According to r²SCAN, HfCuGa2 [P4/mmm] has an imaginary dielectric function ε_2 (interband only) at 3 eV of 17 and an imaginary dielectric function ε_2 (interband only) at 5 eV of 11.